Calculated properties

A Cd_Ti center in tetragonal PTO was studied in DFT-HSE06, where its distance from the Cd atom to its nearest neighbour, O (charge 0) equals 2.14 Å, its displacement of the Cd atom from the lattice site (charge 0) equals 0.15 Å, its distance from the Cd atom to its nearest neighbour, O (charge -2) equals 2.12 Å and its displacement of the Cd atom from the lattice site (charge -2) equals 0.19 Å.
Cd on Ta's site in Aurivillius-phase SrBi2Ta2O9 (Cmc21) was studied in DFT-HSE06 (remark: this charge state isn't settled), where its distance from the Cd atom to its nearest neighbour, O (charge +3) equals 2.10 Å, its displacement of the Cd atom from the lattice site (charge +3) equals 0.15 Å, its distance from the Cd atom to its nearest neighbour, O (charge +2) equals 2.10 Å, its displacement of the Cd atom from the lattice site (charge +2) equals 0.06 Å, its distance from the Cd atom to its nearest neighbour, O (charge +1) equals 2.10 Å and its displacement of the Cd atom from the lattice site (charge +1) equals 0.04 Å.